1. Na4NpO5 [I4/m], F substituting for O (6-fold site), 1 in 15: GGA-PBEsol net μ_spin per cell 4 Bohr magnetons, largest atomic spin magnetic moment 1.209 Bohr magnetons
2. tantalum tetrachloride [C2/m, no. 12], neutral missing Cl atom (site 3 of 3), 40-atom simulation cell: vdW-DF2 net μ_spin per cell 0.994 Bohr magnetons, largest atomic spin magnetic moment 0.325 Bohr magnetons